{"compound": "Sr2IrPtSi2", "space_group": "P-4m2", "method": "HSE06 hybrid DFT", "theoretical band gap [eV]": 0.0}
{"compound": "ordered Cd0.4Hg0.6Se", "space_group": "I-4m2", "method": "r2SCAN0", "theoretical band gap [eV]": 1.1}
{"compound": "Gd2Rh3Al", "space_group": "R-3m", "system": "at 5 GPa", "method": "rVV10+U", "magnetic moment [μB/atom]": 2.4}
{"compound": "Sn2SO5", "space_group": "P-421c", "method": "HSE06 hybrid DFT", "ΔE_f [eV per atom]": -1.4}
{"compound": "Ti2Mn2Rh2AlGe", "space_group": "P-4m2", "method": "PET-OMat-S (machine-learned potential)", "B_0 [GPa]": 192}
{"compound": "FePt2", "space_group": "I41/amd", "system": "spins ferromagnetic", "method": "HSE12s", "remark": "doubtful: the run may have ended in a false, metastable or unconverged electronic or spin state", "magnetic moment [μB/atom]": 1.3}
{"compound": "VHf2NbO8", "space_group": "Cmm2", "method": "PET-OMat-S (machine-learned potential)", "remark": "without LO-TO splitting", "highest-frequency Γ mode without LO–TO splitting [cm⁻¹]": 776}
{"compound": "orthorhombic magnesium silicon nitride", "system": "+1.6% uniaxial strain along [001], other dimensions held", "method": "HSE06 hybrid DFT", "average electron effective mass [m0]": 0.36}
{"compound": "C10H10Br2N2Pd", "space_group": "C2/m", "method": "HSE06 hybrid DFT", "theoretical band gap [eV]": 3.5}
{"compound": "B7NP3As3", "space_group": "R3m", "method": "r2SCAN meta-GGA", "ΔE_f [eV per atom]": -0.2}
{"compound": "WMo2S6", "space_group": "P-6m2", "method": "rev-vdW-DF2", "ΔE_f [eV per atom]": -1.0}
{"compound": "PbMg2Se2Te", "space_group": "Immm", "system": "+2.25% uniaxial strain along [001]", "method": "DFT (PBEsol)", "average electron effective mass [m0]": 0.31}
{"compound": "Ti4S2Se5Te", "space_group": "P3m1", "method": "HSE06+D3(BJ)", "theoretical band gap [eV]": 0.0}
{"compound": "Ir4AgCu", "space_group": "Amm2", "system": "+1.2% uniaxial strain along [010]", "method": "HSE06 hybrid DFT", "electronic density of states near the Fermi level (within about 0.2 eV) [states/eV per atom]": 0.665, "elastic strain energy [meV atom⁻¹]": 1.809, "uniaxial tensile stress (negative in compression) [GPa]": 3.073}
{"compound": "Ba2UPbO6", "space_group": "Fm-3m", "method": "PBEsol+U", "harmonic mean of the directional hole effective masses [m0]": 2.089}
{"compound": "CdSn3Se2Te2", "space_group": "R3m", "method": "HSE06 hybrid DFT", "theoretical band gap [eV]": 0.2}
{"compound": "WIrCoCu", "space_group": "F-43m", "system": "at 4 GPa", "method": "HSE06 hybrid DFT", "magnetic moment [μB/atom]": 0.3}
{"compound": "SnSb2Se2Te2", "space_group": "I-4m2", "method": "PET-OMat-S (machine-learned potential)", "remark": "without LO-TO splitting", "highest-frequency Γ mode without LO–TO splitting [cm⁻¹]": 145}
{"compound": "BaPb2Te3", "space_group": "P-3m1", "system": "+1% biaxial strain in the (0001) plane", "method": "HSE06 hybrid DFT", "unit-cell parameter a [Å]": 4.776, "lattice parameter c [Å]": 11.48, "mass density [g/cm³]": 6.842, "mean nearest-neighbour distance [Å]": 3.330, "minimum distance from Pb to its nearest neighbors [Å]": 3.301, "maximum distance from Pb to its first-shell neighbors [Å]": 3.303}
{"compound": "FeCo2Ga3", "space_group": "P4/mmm", "method": "DFT (PBEsol)", "mass density [g/cm³]": 9.220, "mean nearest-neighbour distance [Å]": 2.455, "unit-cell parameter a [Å]": 2.845, "lattice parameter c [Å]": 8.523, "mean Fe-site bond distance (CN = 12) [Å]": 2.585}
{"compound": "Mn3STe2", "space_group": "Imm2", "method": "DFT (PBEsol)", "remark": "not the ground state", "ΔE_f [eV per atom]": 0.0}
{"compound": "LiBa2CuO4", "space_group": "P4/mmm", "system": "on the lattice of LiSr2CuO4", "method": "DFT (PBEsol)", "electronic density of states near the Fermi level (within about 0.2 eV) [states/eV per atom]": 0.100, "Hill-averaged shear modulus G_H [GPa]": 66.49, "VRH-averaged elastic modulus E [GPa]": 175.6, "second-order elastic constant C11 [GPa]": 263.2, "second-order elastic constant C12 [GPa]": 94.40, "second-order elastic constant C13 [GPa]": 127.5}
{"compound": "NaHCl2", "space_group": "Pnnm", "system": "+4.5% uniaxial strain along [010]", "method": "r2SCAN meta-GGA", "average electron effective mass [m0]": 0.42}
{"compound": "BaMoSe4", "space_group": "I41/a", "method": "GW (G0W0 from HSE06)", "theoretical band gap [eV]": 1.9}
{"compound": "Pr2Hf2O5S2", "space_group": "I4/mmm", "method": "MACE-MPA-0 (machine-learned potential)", "ΔE_f [eV per atom]": -3.3}
{"compound": "KSrAs", "space_group": "P4/nmm", "method": "TASK", "average electron effective mass [m0]": 0.34}
{"compound": "Sr3LiPd3", "space_group": "Cmcm", "method": "HSE06 hybrid DFT", "cell volume per atom [A^3/atom]": 26}
{"compound": "TiNi4Zn2Ge", "space_group": "P4/mmm", "system": "P4/mmm order with 33% unlike pairs", "method": "r2SCAN+rVV10", "electronic density of states near the Fermi level (within about 0.4 eV) [states/eV per atom]": 0.631, "energy relative to the P4/mmm ordering with 100% unlike pairs [meV atom⁻¹]": -47.47}
{"compound": "Sc2H2FBr3", "space_group": "P3m1", "method": "DFT-LDA", "ΔE_f [eV per atom]": -2.2}
{"compound": "Li2CuTaSe2S2", "space_group": "Fmm2", "method": "DFT (PBEsol)", "ΔE_f [eV per atom]": -0.8}
{"compound": "LaHfSbO6", "space_group": "P312", "system": "-0.5% biaxial strain in the (11-20) plane", "method": "r2SCAN meta-GGA", "cell volume per atom [A^3/atom]": 14}
{"compound": "VFe6Ni7", "space_group": "P4/mmm", "method": "PET-OMat-S (machine-learned potential)", "second-order elastic constant C44 [GPa]": 120.9, "Poisson's ratio (Voigt–Reuss–Hill average)": 0.292, "polycrystalline longitudinal elastic wave velocity v_l [km/s]": 5.824, "aggregate shear-wave velocity V_S [km/s]": 3.157, "elastic-constant Debye temperature T_D [K]": 467.5}